{"compound": "orthorhombic CaSiSr(010)", "space_group": "Pnma", "system": "d_slab = 9.8 Å", "method": "PBEsol", "average distance from each atom to its closest neighbor [Å]": 2.984, "distance between the top and bottom atomic planes of the slab [Å]": 7.876, "shortest interatomic contact [Å]": 2.856}
{"compound": "wurtzite cadmium(II) sulfide(101̄0)", "space_group": "P6₃mc", "system": "d_slab = 14.6 Å", "method": "PBE", "average distance from each atom to its closest neighbor [Å]": 2.518, "distance between the top and bottom atomic planes of the slab [Å]": 12.49, "shortest interatomic contact [Å]": 2.431}